Formula & Symmetry & Case & Theory & Remark & Result & experiment \\
\hline
Na4Zn4BiP3 & Amm2 & - & r2SCAN+rVV10 & - & net spin moment 0.0 Bohr magnetons per atom & - \\
Sn3Se2S4 & P-3m1 & - & r2SCAN+rVV10 & - & volume per atom 24 Å3/atom & - \\
BaCu2P2 & I4/mmm & - & r2SCAN+rVV10 & - & smallest principal value of ħω_p 3.70 eV; solar absorption efficiency of a flat surface 48 %; plasmonic figure of merit −ε′/ε″ at 633 nm 0.00; reflectivity at 633 nm 25 %; light transmittance τ_v of a layer of thickness 10 nm under daylight illumination 67 %; reflectance difference between polarizations at 633 nm 33 points & - \\
IGZO (ZnInGaO4) & R3m & - & r²SCAN & - & mass density 6.39 g/cm3; decomposition energy (negative if stable) 22 meV atom⁻¹; cohesive energy 4.46 eV/atom & ZnInGaO4 (R-3m): density 6.1 g/cm³ (single crystal, epitaxial film, X-ray reflectivity) \\
ScTeCl & Pmmn & gap: HSE06, wavelength: 589, thickness: 500 & r2SCAN with spin-orbit coupling, by independent particles and with the shift to HSE06's gap & rough & absorption coefficient at 589 nm with SOC 7.52 per μm & - \\
CaMg2P2 & P-3m1 & - & r²SCAN & - & formation enthalpy -1.1 eV/atom & - \\
osmium diantimonide (OsSb2) & Pnnm & temperature: 300, grain: 50 & Boltzmann equation in PET-MAD, on a structure that the potential relaxed and DFT didn't & - & isotropic average of the lattice thermal conductivity κ_l at 300 K from MLP-based BTE calculations 20.66 W m-1 K-1; MLIP-BTE lattice thermal conductivity κ_L in the best-conducting direction at 300 K 23.26 W m-1 K-1; phonon thermal conductivity κ_ph in the direction where it is lowest, from the Boltzmann equation with an ML potential at 300 K 18.37 W m-1 K-1; MLIP-based Boltzmann-transport lattice thermal conductivity anisotropy (highest/lowest direction) at 300 K 1.27; mean lattice contribution to the thermal conductivity at 300 K with all elements monoisotopic (Boltzmann equation, machine-learnt potential) 21.20 W m-1 K-1; average phonon linewidth-to-frequency ratio at 300 K from the Boltzmann transport equation with a machine-learned interatomic potential 0.3 % & - \\
Na2TlSbSe3 & P213 & - & r2SCAN+rVV10 & - & calculated E_gap 1.7 eV & - \\
zinc-blende cadmium(II) telluride & F-43m & - & r²SCAN & - & formation enthalpy -0.6 eV/atom & formation enthalpy -92.5 kJ/mol (single crystal, 298 K) \\
ZnSiSb2 & I-42d & - & r2SCAN with independent particles and r2SCAN's gap, where absorption reaches 1 per μm & by direct transitions alone, 0.29 eV above the indirect gap & photon energy at which the absorption coefficient reaches 1 μm⁻¹ 1.12 eV & - \\
Ga3Sb2H3 & P21 & - & r2SCAN+D4 & - & formation enthalpy 0.0 eV/atom & - \\
claudetite I (arsenious oxide) & - & - & the Bethe-Salpeter equation (on r2SCAN's bands) & - & total oscillator strength f_tot of the first bright exciton 4.38 per nm³; exciton singlet–triplet splitting 642.7 meV; f_osc (first bright exciton, optimal polarization) 13.1 per nm³; BSE binding energy of the lowest singlet exciton 0.785 eV; energy of the first bright exciton relative to the lowest singlet exciton 0.000 meV; E(first non-dark singlet) − E(S_1) 0.000 meV & - \\
CeNiPb & F-43m & - & PBEsol & - & net spin moment 0.0 Bohr magnetons per atom & - \\
CaPtP & P-6m2 & - & r²SCAN & - & mass density 7.40 g/cm3; decomposition energy (negative if stable) 26 meV atom⁻¹; cohesive energy 4.98 eV/atom; electronic DOS g(E_F) 0.39 per eV per atom & - \\
potassium trichlorogermanate (KGeCl3) & P21/m & - & r2SCAN+rVV10 & - & mass density 2.62 g/cm3; decomposition energy (negative if stable) -33 meV atom⁻¹; cohesive energy 3.33 eV/atom & - \\
Bi2SCl & R-3m & - & r2SCAN+rVV10 & - & mass density 6.61 g/cm3; decomposition energy (negative if stable) 67 meV atom⁻¹; cohesive energy 2.93 eV/atom; electronic DOS g(E_F) 0.13 per eV per atom & - \\
NaPd3Si2(101) slab & Imma & - & PBEsol & - & surface formation energy 1.3 J/m² & - \\
Mg3BN3 & P-6m2 & - & r2SCAN+rVV10 & - & lowest optical phonon frequency 147 cm^-1; highest phonon frequency at Γ with the non-analytical term correction 1845 cm^-1; total hyperbolic bandwidth 269 cm^-1 & - \\
Lu3InO6 & R-3 & - & r²SCAN & - & net spin moment 0.0 Bohr magnetons per atom & - \\
RbTaB6O12 & R-3c & - & DD-r2SCANH with spin-orbit coupling & - & calculated E_gap 8.6 eV & - \\
chalcopyrite silver aluminium diselenide & - & - & r2SCAN+rVV10 & - & mass density 5.01 g/cm3; decomposition energy (negative if stable) -39 meV atom⁻¹; cohesive energy 3.79 eV/atom & density 5.07 g/cm³ (chalcopyrite, X-ray) \\
TbTaOs2 & Fm-3m & - & r²SCAN & - & volume per atom 18 Å3/atom & - \\
LaTh2B2C3 & Pm & no spin & r2SCAN+rVV10 & - & mass density 8.15 g/cm3; cohesive energy 7.07 eV/atom; electronic DOS g(E_F) 0.242 per eV per atom & - \\
Sr7Tl6Br2 & Fm-3m & - & r2SCAN+rVV10, from the Fermi surface & - & ⟨ω_p⟩ 2.11 eV & - \\
ScMoGaC & P63mc & - & r²SCAN & - & formation enthalpy -0.5 eV/atom & - \\
TmIr3Al2 & P63/mmc & - & a learned potential, on a structure that the potential relaxed and DFT didn't & - & V_MLIP (MLIP-relaxed geometry, not DFT-relaxed) 15.89 Å3/atom; MLIP formation energy (MLIP-relaxed structure, no DFT relaxation) -0.827 eV/atom; MLIP energy above competing phases (MLIP-relaxed structure, no DFT relaxation) 154 meV atom⁻¹ & - \\
Y2TcH6 & Fm-3m & - & r²SCAN & - & volume per atom 10 Å3/atom & - \\
Hf4CN3 & Cmmm & - & r²SCAN & - & formation enthalpy -1.7 eV/atom & - \\
Na3SBr & R3c & - & PBEsol & - & formation enthalpy -1.2 eV/atom & - \\
In3Ga2Cl7 & R3 & - & the Bethe-Salpeter equation (on r2SCAN's bands) & - & BSE binding energy of the lowest singlet exciton 0.456 eV; energy of the first bright exciton relative to the lowest singlet exciton 0.000 meV & - \\
LaMg2Ga2 & I4/mmm & - & PBEsol & - & volume per atom 22 Å3/atom & - \\
Tl2HgBr4 & P21 & - & r2SCAN+rVV10 & - & volume per atom 34 Å3/atom & - \\